Computed values

When permingeatite (Cu3SbSe4) is calculated with DFT (r2SCAN), the √⟨u²⟩ per Cartesian component for Cu at 0 K is 0.053 Å, the √⟨u²⟩ per Cartesian component for Sb at 0 K is 0.039 Å and the √⟨u²⟩ per Cartesian component for Se at 0 K is 0.044 Å.

When LaPtSbO6 (P312, no. 149) is calculated with DFT (r2SCAN), the √⟨u²⟩ per Cartesian component for La at 0 K is 0.034 Å, the √⟨u²⟩ per Cartesian component for Pt at 0 K is 0.026 Å, the √⟨u²⟩ per Cartesian component for Sb at 0 K is 0.030 Å and the √⟨u²⟩ per Cartesian component for O at 0 K is 0.055 Å.

We ran DFT (r2SCAN) on CsK2Yb(PO4)2 (P-3m1, no. 164) and found that its √⟨u²⟩ per Cartesian component for Cs at 0 K is 0.046 Å, its √⟨u²⟩ per Cartesian component for K at 0 K is 0.062 Å, its √⟨u²⟩ per Cartesian component for Yb at 0 K is 0.031 Å, its √⟨u²⟩ per Cartesian component for P at 0 K is 0.040 Å and its √⟨u²⟩ per Cartesian component for O at 0 K is 0.067 Å.

We ran DFT (r2SCAN) on LaPd2Ga2 (P4/nmm, no. 129) and found that its √⟨u²⟩ per Cartesian component for La at 0 K is 0.041 Å, its √⟨u²⟩ per Cartesian component for Pd at 0 K is 0.044 Å and its √⟨u²⟩ per Cartesian component for Ga at 0 K is 0.047 Å.

When CaZrRuO6 (P-31c, no. 163) is calculated with DFT (r2SCAN), the √⟨u²⟩ per Cartesian component for Ca at 0 K is 0.050 Å, the √⟨u²⟩ per Cartesian component for Zr at 0 K is 0.045 Å, the √⟨u²⟩ per Cartesian component for Ru at 0 K is 0.035 Å and the √⟨u²⟩ per Cartesian component for O at 0 K is 0.059 Å.

When Na3Sr2TaO6 (C2/m) is calculated with DFT (r2SCAN), the √⟨u²⟩ per Cartesian component for Na at 0 K is 0.067 Å, the √⟨u²⟩ per Cartesian component for Sr at 0 K is 0.039 Å, the √⟨u²⟩ per Cartesian component for Ta at 0 K is 0.028 Å and the √⟨u²⟩ per Cartesian component for O at 0 K is 0.056 Å.

When RbLa9Ir4O24 (I4/m, no. 87) is calculated with DFT (r2SCAN), the √⟨u²⟩ per Cartesian component for Rb at 0 K is 0.055 Å, the √⟨u²⟩ per Cartesian component for La at 0 K is 0.035 Å, the √⟨u²⟩ per Cartesian component for Ir at 0 K is 0.027 Å and the √⟨u²⟩ per Cartesian component for O at 0 K is 0.060 Å.

We ran DFT (r2SCAN) on garnet-type Ca3In2Si3O12 and found that its √⟨u²⟩ per Cartesian component for Ca at 0 K is 0.047 Å, its √⟨u²⟩ per Cartesian component for In at 0 K is 0.032 Å, its √⟨u²⟩ per Cartesian component for Si at 0 K is 0.039 Å and its √⟨u²⟩ per Cartesian component for O at 0 K is 0.053 Å.